First-principles data

| Formula | Space group | System | Theory | Remark | Result |
|---|---|---|---|---|---|
| electron-impact dissociative attachment of SnH(OH)2 gas forming Sn(OH)2 and H⁻ | - | - | B2GP-PLYP-D3(BJ)//ωB97X-D3(BJ) | not checked against measurements | thermochemical threshold E_th(0 K) 0.26 eV |
| Al,Ti-codoped polar orthorhombic (Pca2_1) ZrO2 with Al on 12.5% and Ti on 6.25% of the cation sites and compensating vacancies on 3.12% of the O sites | - | stress-free, one quasi-random Zr26Al4Ti2O62 cell, uniform polarization reversal with the polar and spacer layers swapping roles | LDA | not checked against measurements | polarization switching barrier 13.1 meV per formula unit; E_reversed − E_initial (dopants fixed in place) -2.6 meV per formula unit; half of the polarisation reversal 2P_s along the c-axis 42.3 μC/cm² |
| a-SiO2 surface at a coverage of 4.1 OH/nm² | - | band of the antisymmetric N-C stretch of CH3 bonded to N (mixed with the rock of CH3 bonded to N; one mode per cell) at the reacting site after the step O-H* + SiMe3(NMe2) → O-SiMe2(NMe2)* + CH4, 1.5 nm² cell | rev-vdW-DF2 | one small patch, and a learned potential made the glass; the product may have lower forms | mean length of the bonds involved in the stretch 1.479 Å |
| AlMeCl2 adsorbed on bare Rh(111) | - | coverage 1.01 per nm², intact | vdW-DF2 | - | shortest interfacial Al-Rh bond, adsorbate Al to substrate Rh 2.50 Å |
| layered hexagonal (held flat) GaN with In on 33.3% of the cation sites | - | clamped to the wurtzite phase's (0001) plane at -3% biaxial strain, one quasi-random Ga32In16N48 cell | r2SCAN+rVV10 | not checked against measurements | lattice parameter a 3.197 Å; lattice parameter c 6.054 Å |
| an isolated pair of neutral Ar and Sb atoms | - | lowest electronic state found, relative to the separate atoms | scalar-relativistic CCSD(T) | not checked against measurements | potential energy of interaction with the atoms 0.9 Å apart 238.3 eV; potential energy of interaction with the atoms 1 Å apart 161.9 eV; potential energy of interaction with the atoms 1.1 Å apart 112.2 eV; potential energy of interaction with the atoms 1.2 Å apart 78.04 eV; potential energy of interaction with the atoms 1.3 Å apart 54.10 eV; potential energy of interaction with the atoms 1.4 Å apart 37.38 eV |
| amorphous Ga-Zn oxide (Ga:Zn = 1:2) | - | Zn atom (neighbours O at 1.96, 1.98, 1.99 and 2.02 Å; nearest metal Zn at 2.91 Å; 2.9 Å from the defect) at interstitial H (charge 0; as H on metal; nearest metals Zn at 1.6 Å, Zn at 1.7 Å, Ga at 2.6 Å, Zn at 2.7 Å and Zn at 2.9 Å) | r²SCAN | a learned potential made the glass; the structure isn't a minimum in HSE06; the isotropic part lacks core polarization; this form is never the stable one in HSE06 | isotropic ⁶⁷Zn hyperfine coupling constant -6.7 MHz; principal ⁶⁷Zn hyperfine coupling constant of smallest magnitude -6.0 MHz; ⁶⁷Zn hyperfine coupling A_yy (intermediate-magnitude principal value) -6.6 MHz; ⁶⁷Zn hyperfine principal value (largest in magnitude) -7.3 MHz |
| aqueous [PbCl3]⁻ | - | trigonal pyramidal, singlet | ωB97M-V/SMD//B3LYP-D4 with no outer waters | - | ε_HOMO -9.040 eV; LUMO eigenvalue (state may have diffuse character) 0.753 eV; continuum solvation energy -237.1 kJ mol⁻¹; dipole moment relative to the centre of mass 11.16 D |
| Ru(0001), with a full layer of H in fcc hollows | - | surface Ru atom (bonded to 2 H and 9 Ru, and to F of the adsorbate; level with the adsorbate-free surface's top heavy atom; one of 3 alike) beside reacted XeF2 (split into Xe (with no bond to the surface), F (on Ru) and HF (with H from the slab, with no bond to the surface)), coverage 0.99 per nm² | r2SCAN on r2SCAN+rVV10 geometries | other products may be lower | Bader effective charge of ruthenium in the ground state 0.29 e; q_Bader(Ru) with the core hole (hole charge included) -0.03 e |
| bare β-Si3N4(0001) | - | surface Si atom (bonded to 3 N, and to Cl of the adsorbate; 0.2 Å below the adsorbate-free surface's top heavy atom) beside reacted BCl3 (split into BCl2 (on N and Si) and Cl (on Si)), coverage 0.67 per nm² | PBEsol ΔSCF on r2SCAN+rVV10 geometries | its lab check passed, but had no case like this; the surface is metastable, as it has a lower form; other products may be lower | Si 2p3/2 BE (vs. E_vac of the adsorbate-free surface, one-point calibration to experiment) 107.87 eV; ΔE_B(Si 2p3/2) relative to the substrate line 1.15 eV |
| C (carbon) | Fd-3m | B_{C}–H_{i} center, charge 0, atom: C with 1 H at 1.13 Å, 3 C at 1.52 to 1.53 Å and 1 B at 1.87 Å, 1.1 Å from the defect | HSE06 ΔSCF on r2SCAN geometries | such values missed their lab check; it made C-H's shift too negative | C 1s binding energy shift with respect to the pristine bulk 0.33 eV |
| amorphous In-Ga-O with In:Ga = 2:1 | - | O atom (bonded to 1 In and 2 Ga; 2.83 Å from the defect) at interstitial H (charge +1; as a hydroxyl; nearest metals In at 2.6 Å, In at 2.6 Å, In at 2.9 Å, In at 3.2 Å and Ga at 3.4 Å) | r²SCAN | not checked against measurements; a learned potential made the glass; without the cell's charged background, about 0.2 eV higher per unit of positive charge; with the core hole its sign may differ | initial-state oxygen 1s core-electron binding energy minus its mean value in the film without defects 0.12 eV; initial-state O 1s core-level binding energy shift relative to the same atom in the defect-free structure 0.05 eV |
| T-phase (P42/nmc) Hf0.5Zr0.5O2 (001) film with 6 layers of metal ions and vacuum on both sides | - | indexed on a 3.6 × 3.6 × 5.2 Å cell, Hf and Zr in alternate planes, with 1 × (O replaced by 2 Cl) on each face per 26 Å² cell | HSE06 on r2SCAN+rVV10 geometries | not checked against measurements | bulk energy difference ΔE, parent phase minus monoclinic (P21/c) phase 124.3 meV per cation |
| decomposition of the BN adsorbate to B and N adatoms on aluminum-terminated Al3Ta(110) | - | - | rev-vdW-DF2 | this method missed its lab check | forward barrier E_a,fwd, referenced to the adsorbed reactant 1.93 eV |
| Ir (iridium) | Fm-3m | Br_{i} defect, most stable site, Br next to 4 Ir | r²SCAN | rough, from a coarse k-mesh | Ω_rel 29.1 Å^3 |
| the gas-phase dissociative electron attachment e⁻ + BH2Et → BH2⁻ + C2H5 | - | - | r2SCAN-D4//ωB97X-D3(BJ) | not checked against measurements; a ground state's spin is unsure | thermochemical threshold E_th(0 K) 3.53 eV |
| am-HfO2 with 6.7 F per nm² of surface | - | reaction HfH* + 3 F* → Hf vacancy + HfHF3(g) at a top Hf atom (originally bonded to 5 F and 1 O), 1.19 nm² cell | r2SCAN+rVV10 | not checked against measurements; one patch of a glass that a learned potential made; the surface is metastable, as it has a lower form | E_des(etch product) 4.32 eV |
| a-InGaZnO4 (low density, 4.75 g/cc) | - | O atom (bonded to 3 In and 1 Zn; 3.59 Å from the defect) at interstitial H (charge -1; as a hydroxyl; nearest metals Ga at 2.5 Å, Zn at 2.5 Å, Ga at 2.9 Å, Zn at 2.9 Å and Zn at 3.2 Å) | HSE06 on r2SCAN geometries | such values missed their lab check; a learned potential made the glass; metals trap two of the electrons, and in HSE06 such forms are almost never as stable as charge +1; includes a lasting rearrangement of the glass; the sign means little, as η is near 1 | C_Q(¹⁷O) 3.34 MHz |
| OH⁻-mediated Si–Ge bond scission in the SiGe model cluster SiH(GeH3)(SiH3)-GeH3 in water | - | 3 further explicit waters, etchant at 1 mol/L, direct path with no adduct | LC-ωPBE-D3(BJ)/SMD//B3LYP-D4 | this method missed its lab check; the change with temperature is unreliable; ωB97M-V's barriers for Ge and SiGe are far above those from measured etch rates | lg(k/s⁻¹) per bond from Eyring theory at 80 °C and c(etchant) = 1 mol/L 0.3 |
| 3C-SiC (F-43m) containing 1.8×10²¹ cm⁻³ of substitutional Bi_Si (3.7% of the Si sublattice) | - | periodic array of neutral dopants, at the undoped r2SCAN lattice, no spin-orbit coupling | r²SCAN | not checked against measurements | ε_F − ε_c for rigid undoped-host bands at matched electron concentration 0.711 eV; N(E_F) of the undoped host with rigid bands filled to the same electron concentration 4.3e+21 per eV per cm³ |
| RuAl | Pm-3m | antisite disorder, long-range order parameter 0.91, where 1 is ordered and 0 random | LDA on PBEsol geometries | run without spin, though such a defect may be magnetic | Fermi-level DOS per atom 0.80 states/(eV atom); excess energy per atom over the defect-free crystal 0.053 eV per atom |
| polar orthorhombic (Pca21) Hf0.5Zr0.5O2 with Ge on 6.25% of the cation sites | - | (111) film at -1% biaxial strain, one quasi-random Hf15Zr15Ge2O64 cell, uniform polarization reversal with the polar and spacer layers swapping roles | r²SCAN | not checked against measurements | polarization switching barrier 28.5 meV per formula unit; E_reversed − E_initial (dopants fixed in place) -0.2 meV per formula unit; half of the polarisation reversal 2P_s along the c-axis 43.5 μC/cm² |
| F2 adsorption complex on clean Pt(111) | - | coverage 0.94 per nm², reacted: split into 2 × F (on Pt), 1 F-F bond opened | r2SCAN+rVV10 | - | shortest interfacial F-Pt bond, adsorbate F to substrate Pt 1.94 Å |
| YAG garnet | - | Ga_{Y} defect, with the pure elements as reservoirs | HSE06 | a hybrid suits this metal reservoir poorly; not checked against measurements | charge-state -2 formation energy (E_F at the VB maximum) 16.45 eV |
| rocksalt magnesium oxide | - | B_{Mg} defect, neutral, 1 unpaired electron, B relaxed off the site, 1e20 defects/cm³ | r2SCAN + T-matrix and Boltzmann transport | this method missed its lab check; leaves out scattering by the defect's spin or reorientation | lattice thermal conductivity κ_L at 300 K for a boundary mean free path of 20 nm 15.6 W m-1 K-1; lattice thermal conductivity κ_L at 300 K for a boundary mean free path of 100 nm 23.9 W m-1 K-1; lattice thermal conductivity κ_L at 300 K for a boundary mean free path of 1000 nm 32.2 W m-1 K-1 |
| silicon-I | - | Hf_{i} defect, charge +1, spin 3/2, about Td symmetry, nucleus: Si with 4 Si at 2.34 to 2.46 Å and 1 Hf at 2.80 Å, 2.8 Å from the atom with the most spin, mean of 6 alike | r2SCAN on HSE06 geometries | - | spin density integrated over the atom's Voronoi cell 0.151 electrons |
| amorphous oxide with a metal composition of In:Ga:Zn = 3:1:2 | - | 12 O atoms (those within 4 Å of the defect) at interstitial H (charge -1; as H on metal; nearest metals Ga at 1.8 Å, In at 1.8 Å, Zn at 2.9 Å, In at 3.0 Å and In at 3.3 Å) | r²SCAN | not checked against measurements; a learned potential made the glass; usually not the lowest form at this charge; without the cell's charged background, about 0.2 eV higher per unit of positive charge | average O 1s XPS binding-energy shift (initial-state approximation, referenced to the same atoms without the defect) -0.10 eV |
| transition state 1 of the Si(OH)3-NH2 + HF2⁻ reaction in water (Si-N cleavage, silicon nitride cluster model) | - | 3 further explicit waters, etchant at 1 mol/L, associative path; at this point: Si-F forms | B3LYP-D4/C-PCM | - | silicon–nitrogen separation along the bond to the leaving group 1.864 Å; absolute value of the imaginary frequency 131 cm-1; forming Si–F bond distance 2.478 Å; forming bond–leaving group bond angle 168 deg |
| Au adatom on a freestanding 2H-MoTe2 monolayer | - | - | rev-vdW-DF2 | a further charge may be stable | preferred charge state when the Fermi level lies at the middle of the band gap 0.00 e |
| interstitially incorporated Ga in amorphous Al2O3 | - | charge +3, Fermi level at mid-gap, mean over cells' lowest sites | PBEsol on r2SCAN geometries | not checked against measurements; a learned potential made the glass | E_sol (ref. bulk Ga) 1.33 eV; solution energy relative to a free gallium atom -1.73 eV |
| the reaction Ir(C2H5)(CO)3* → Ir(CO)3* + C2H5* on Al/Ir-terminated IrAl(110) | - | - | harmonic transition-state theory on r2SCAN+rVV10//rev-vdW-DF2 | the same calculation in rev-vdW-DF2 missed its lab check on barriers | decadic logarithm of the forward rate coefficient in s⁻¹ at 200 °C 0.7; decadic logarithm of the forward rate coefficient in s⁻¹ at 300 °C 2.7; decadic logarithm of the forward rate coefficient in s⁻¹ at 400 °C 4.1; lg(k_rev/s⁻¹) at 300 °C, site-normalised, unit coverages 1.4 |
| the reaction AlI* → Al* + I* on Al/Ni-terminated NiAl(110) precovered with 10.7 O per nm² | - | 0.94 nm² cell | optB88-vdW//rev-vdW-DF2 | this method puts whole depositions too far uphill; the surface itself rearranges | reaction energy for separately adsorbed reactants and products 1.19 eV |